First-principles data

When Fe_Zr in CdI2-type ZrTe₂ (substituted fraction x = 1/9) is calculated with rVV10, the electronic DOS in a window of about ±0.4 eV centered on the Fermi energy is 0.449 states/eV per atom, the spin polarization ratio near the Fermi energy is -9.82 %, the net spin magnetic moment per cell is 2.04 μB and the max. atomic spin moment ms is 2.081 μB.

When V₅S₄ (I4/m) is calculated with BEEF-vdW, the electronic DOS in a window of about ±0.4 eV centered on the Fermi energy is 0.659 states/eV per atom.

We ran r²SCAN on V substituting for Ti in TiNi2ZnAl4 (I4/mmm) (1 in 4) and found that its electronic DOS in a window of about ±0.4 eV centered on the Fermi energy is 0.374 states/eV per atom.

When Caᵢ⁰ in Cu₂MgCaP₂ (P3̄m1) (simulation box of 24 atoms) is calculated with r²SCAN, the electronic DOS in a window of about ±0.4 eV centered on the Fermi energy is 0.235 states/eV per atom.

We ran r²SCAN on a neutral Sn vacancy in YAu4Sn (P4/mmm) (24-atom cell) and found that its electronic DOS in a window of about ±0.4 eV centered on the Fermi energy is 0.359 states/eV per atom.

When P_Bi in BiIn (P4/nmm) (substituted fraction x = 1/16) is calculated with PBEsol, the electronic DOS in a window of about ±0.4 eV centered on the Fermi energy is 0.354 states/eV per atom.

When TaW3S2Se6 (P3m1) is calculated with rMS-RPBEl, the electronic DOS in a window of about ±0.4 eV centered on the Fermi energy is 0.200 states/eV per atom.

When Nb substituting for Al in τ-MnAl (P4/mmm) (25% Nb) is calculated with HSE06, the electronic DOS in a window of about ±0.4 eV centered on the Fermi energy is 0.337 states/eV per atom, the spin polarization ratio near the Fermi energy is -0.01 %, the net spin magnetic moment per cell is 12.7 μB and the max. atomic spin moment ms is 3.882 μB.

We ran HSE12s on Sr_Nb in AlNb₂C MAX phase (P6₃/mmc) (substituted fraction x = 1/16) and found that its electronic DOS in a window of about ±0.4 eV centered on the Fermi energy is 0.299 states/eV per atom.

We ran HISS on Pb_In (site 3 of 5) in SnIn₁₂Ca₃ (P4/mmm) (substituted fraction x = 1/24) and found that its electronic DOS in a window of about ±0.4 eV centered on the Fermi energy is 0.403 states/eV per atom.

We ran HSE06 on Ge_Sn in Sn₄AgAu (C2/m) (substituted fraction x = 1/16) and found that its electronic DOS in a window of about ±0.4 eV centered on the Fermi energy is 0.364 states/eV per atom.

When In_Ge in Mn₆Ge₂P (P6̄2m) (substituted fraction x = 1/6) is calculated with r²SCAN, the electronic DOS in a window of about ±0.4 eV centered on the Fermi energy is 0.506 states/eV per atom, the spin polarization ratio near the Fermi energy is -37.86 %, the net spin magnetic moment per cell is 51.22 μB and the max. atomic spin moment ms is 3.284 μB.

When Br substituting for Se in Sc2SeS (P63/mmc) (1 in 8) is calculated with HSE06, the electronic DOS in a window of about ±0.4 eV centered on the Fermi energy is 0.330 states/eV per atom.

We ran HSE06 on Ta_W in Zn₆W (Fm3̄m) (substituted fraction x = 1/4) and found that its electronic DOS in a window of about ±0.4 eV centered on the Fermi energy is 0.393 states/eV per atom.

We ran HSE06 on Ag7In (Fm-3m) and found that its electronic DOS in a window of about ±0.4 eV centered on the Fermi energy is 0.195 states/eV per atom.

We ran r²SCAN on C_N (site 3 of 4) in Al₃Ga₃N₄P₂ (P3m1) (substituted fraction x = 1/12) and found that its electronic DOS in a window of about ±0.4 eV centered on the Fermi energy is 0.053 states/eV per atom.

We ran LDA on Fe₆MgP₄ (P6̄m2) (remark: doubtful: the average over energy may be far from the value at the Fermi level itself, and can even change the other way) and found that its electronic DOS in a window of about ±0.4 eV centered on the Fermi energy is 1.034 states/eV per atom.

When a neutral H interstitial in Nb2WMoSi8 (Cmm2) (36-atom cell) is calculated with r2SCAN+SOC, the electronic DOS in a window of about ±0.4 eV centered on the Fermi energy is 0.239 states/eV per atom.

When Rh₉MoTa₂ (P4/mmm) is calculated with HSE03, the electronic DOS in a window of about ±0.4 eV centered on the Fermi energy is 0.476 states/eV per atom.

We ran r²SCAN on V_Y⁰ (3-fold site) in GaY₈Te₄S₃ (R3̄m) (simulation box of 32 atoms) and found that its electronic DOS in a window of about ±0.4 eV centered on the Fermi energy is 0.355 states/eV per atom.

We ran PBEsol on Oᵢ⁰ in BiIn₅ (R32) (simulation box of 24 atoms) (remark: doubtful: the cells may differ in a second way, such as a distortion that only some of them made, so their differences needn't come from the stated change) and found that its electronic DOS in a window of about ±0.4 eV centered on the Fermi energy is 0.466 states/eV per atom.

We ran BLYP on V_C⁰ (next to 3 Mo and 3 Ta) in Mo₂NbTaC₂ (P3m1) (simulation box of 24 atoms) and found that its electronic DOS in a window of about ±0.4 eV centered on the Fermi energy is 0.570 states/eV per atom.

When Au_Ta⁰ in CuAu₂Ta (P4/mmm) (simulation box of 32 atoms) is calculated with BEEF-vdW, the electronic DOS in a window of about ±0.4 eV centered on the Fermi energy is 0.552 states/eV per atom.

When B_C (site 2 of 3) in Zr₇C₃N₄ (Cm) (substituted fraction x = 1/9) is calculated with r2SCAN+SOC, the electronic DOS in a window of about ±0.4 eV centered on the Fermi energy is 0.227 states/eV per atom.